The (001) surface of Ta3Ga2N (P4132) (7.0 Å film) was studied in HSE06 (remark: doubtful: it includes the strain energy of another functional's geometry), where its surface energy equals 2.39 J/m². the (11-20) Cd₄BeSSe₄ surface (R3m, No. 160) (film 4.1 angstroms in thickness) was studied in r2SCAN+D3(BJ) (remark: doubtful: it includes the strain energy of another functional's geometry), where its surface energy equals 0.36 J/m².